| crystal | space group | system | method | result |
|---|---|---|---|---|
| ZrSc₂N₃ | P3̄m1, trigonal | (101̄0) facet, t_film = 11.0 Å | r²SCAN | mean NN distance 2.141 angstrom; slab thickness d between the centres of the outermost atoms 9.725 angstrom; smallest interatomic separation 2.006 angstrom |
| CdO | - | (101)-oriented film, approx. thickness 10 Å, Mg instead of the outermost Cd | GGA-PBEsol | mean NN distance 2.025 angstrom; thickness d from the bottommost to the topmost atom 8.300 angstrom; nearest-neighbor distance between a substituted site and the rest of the film 1.877 angstrom |
| Zr3Te | P4/mmm | (110) surface, 7.8 Å film | r²SCAN | mean NN distance 3.027 angstrom; slab thickness d between the centres of the outermost atoms 5.729 angstrom; smallest interatomic separation 2.955 angstrom |
| Sn₃Co₂ | P6₃/mmc, hexagonal | (0001) facet, t_film = 18.9 Å | r²SCAN | mean NN distance 2.538 angstrom; slab thickness d between the centres of the outermost atoms 16.98 angstrom; smallest interatomic separation 2.431 angstrom |
| InTi₂N | R3m, rhombohedral | (112̄0) facet, t_film = 6.1 Å | r²SCAN | mean NN distance 2.209 angstrom; slab thickness d between the centres of the outermost atoms 4.633 angstrom; smallest interatomic separation 1.912 angstrom |
| Al₅Cu₂ | I4/mmm, tetragonal | (110) facet, t_film = 9.9 Å | r²SCAN | mean NN distance 2.626 angstrom; slab thickness d between the centres of the outermost atoms 8.194 angstrom; smallest interatomic separation 2.464 angstrom |
| HfTi3C2As2 | P3m1 | (11-20) surface, 4.8 Å film | r²SCAN | mean NN distance 2.198 angstrom; slab thickness d between the centres of the outermost atoms 3.961 angstrom; smallest interatomic separation 2.038 angstrom |
| InCu₂Pd₈ | C2/m, monoclinic | (100) facet, t_film = 6.6 Å | r²SCAN | mean NN distance 2.598 angstrom; slab thickness d between the centres of the outermost atoms 5.484 angstrom; smallest interatomic separation 2.513 angstrom |
| NiPt₂ | I4/mmm, tetragonal | (001) facet, t_film = 16.5 Å | GGA-PBEsol | mean NN distance 2.577 angstrom; slab thickness d between the centres of the outermost atoms 14.43 angstrom; smallest interatomic separation 2.558 angstrom |
| BaTeI | Immm, orthorhombic | (010) facet, t_film = 9.7 Å | HSE | mean NN distance 3.220 angstrom; slab thickness d between the centres of the outermost atoms 9.471 angstrom; smallest interatomic separation 2.765 angstrom |
| MgC₂ | P4₂/mnm, tetragonal | (110) facet, t_film = 8.3 Å | HSE | mean NN distance 1.547 angstrom; slab thickness d between the centres of the outermost atoms 6.799 angstrom; smallest interatomic separation 1.241 angstrom |
| Hf3TaNi2 | Fmm2 | (110) surface, 6.6 Å film | r²SCAN | mean NN distance 2.575 angstrom; slab thickness d between the centres of the outermost atoms 5.584 angstrom; smallest interatomic separation 2.456 angstrom |